ordered Hf₀.₅Zr₀.₅O₂ in Pc, monoclinic, Al–W complex (Al(Zr)–W(Hf)), polar orthorhombic phase, Hf and Zr in alternate (001) planes, charge -3, spin 1, about C1 symmetry, nucleus: W with 6 O at 2.09 to 2.26 Å and 1 Zr at 2.77 Å, part of the defect and with the most spin | DFT-HSE06 (remark: transition-metal guests' couplings missed their lab check; the orbital term is left out, and may be large; the isotropic part lacks core polarization; in a test radical the isotropic part was over 25% off the all-electron value) | ¹⁸³W anisotropic HFCC (A∥ − A_iso)/2 6.44 MHz
C in Fd-3m, W on C's site, charge 0, spin 1, about Td symmetry, nucleus: W with 12 C at 1.86 to 2.59 Å, part of the defect and with the most spin | DFT-HSE06 (remark: transition-metal guests' couplings missed their lab check; the orbital term is left out, and may be large; the isotropic part lacks core polarization; in a test radical the isotropic part was over 25% off the all-electron value) | ¹⁸³W anisotropic HFCC (A∥ − A_iso)/2 0.00 MHz
monoclinic HfO2 in P21/c, Mg on Hf's site next to W on Hf's site, charge -1, spin 1/2, about C1 symmetry, nucleus: W with 7 O at 1.86 to 2.22 Å, part of the defect and with the most spin | r2SCAN on HSE06 geometries (remark: transition-metal guests' couplings missed their lab check; the orbital term is left out, and may be large; the isotropic part lacks core polarization; in a test radical the isotropic part was over 25% off the all-electron value) | ¹⁸³W anisotropic HFCC (A∥ − A_iso)/2 -29.3 MHz
InGaZnO₄ in P2/m, monoclinic, W–vacancy complex (W(In)–V(Ga)), Ga and Zn ordered in rows, charge -1, spin 1/2, on the In site with 6 O at a mean 2.19 Å, about C1 symmetry, nucleus: W with 6 O at 1.80 to 2.10 Å, part of the defect and with the most spin | DD-PBE0 on HSE06 geometries (remark: transition-metal guests' couplings missed their lab check; sensitive to the k-mesh; the orbital term is left out, and may be large; the isotropic part lacks core polarization) | ¹⁸³W anisotropic HFCC (A∥ − A_iso)/2 -34.5 MHz